[evGW0 from PBE] antiperovskite Na3OI: minimum vertical QP gap in eigenvalue-only self-consistent GW with fixed W (evGW0) = 4.44 eV
[evGW0 from r2SCAN] andalusite (Al2SiO5): minimum vertical QP gap in eigenvalue-only self-consistent GW with fixed W (evGW0) = 8.74 eV [experimental value: band gap 9.2 eV (andalusite, 300 K, normal-incidence specular reflectance)]